Simulation summary

[DFT-r2SCAN] NbRhGa2 in P4/mmm, no. 123: bulk resistivity times mean free path along the axis where the product is largest = 13.2 ×10⁻¹⁶ Ω m²